Computed values

With r²SCAN, we obtain for Si on an Al site at the Σ9 (221)[1-10] symmetric tilt grain boundary of CsCl-structured RuAl (substituting for Al 1.7 Å from the boundary plane, one solute atom per 0.80 nm²) (remark: not checked against measurements) a segregation energy from a substitutional site in bulk RuAl (negative if bound) of 0.26 eV.